First-principles data

According to TM, a neutral H vacancy defect (2-fold site) in Rb2CrH5 (space group P4/mmm, #123) (relative to the pure elements, supercell of 32 atoms) (remark: not the ground state; doubtful: it includes the strain energy of another functional's geometry) has a formation enthalpy of 1.05 eV.

At the r2SCAN+D3(BJ)-ATM+SOC level, a neutral Ga vacancy defect (site 1 of 2) in Ga4Al4PAs7 (space group R3, #146) (relative to the pure elements, supercell of 32 atoms) (remark: doubtful: it includes the strain energy of another functional's geometry) shows a formation enthalpy of 3.44 eV.

At the optPBE-vdW level, a neutral Cd vacancy defect (next to 2 S and 2 Se) in ordered CdS0.25Se0.75 (space group Amm2, #38) (relative to the pure elements, supercell of 32 atoms) (remark: doubtful: it includes the strain energy of another functional's geometry) shows a formation enthalpy of 3.23 eV.

At the BEEF-vdW level, a neutral native C interstitial in ZrCoC (space group P-62m, #189) (relative to the pure elements, supercell of 27 atoms) (remark: doubtful: it includes the strain energy of another functional's geometry) shows a formation enthalpy of 0.52 eV.

At the PBEsol level, a neutral P vacancy defect (site 1 of 2) in NaYP2S6 (space group P-1, #2) (relative to the pure elements, supercell of 40 atoms) shows a formation enthalpy of 3.05 eV.

According to HSE06, a neutral As-on-P antisite defect in CaNi4AsP2 (space group P4/mmm, #123) (relative to the pure elements, supercell of 32 atoms) (remark: doubtful: it includes the strain energy of another functional's geometry) has a formation enthalpy of 0.40 eV.

According to MS-PBEl, a neutral H vacancy (site 1 of 2) in RbH4VO2F4 (space group C2/c) (24-atom cell, from the pure elements) (remark: doubtful: it includes the strain energy of another functional's geometry) has a formation enthalpy of 0.98 eV.

According to BEEF-vdW, a neutral In-on-As antisite defect in In2GaAsSb2 (space group P-4m2, #115) (relative to the pure elements, supercell of 24 atoms) (remark: doubtful: it includes the strain energy of another functional's geometry) has a formation enthalpy of 1.87 eV.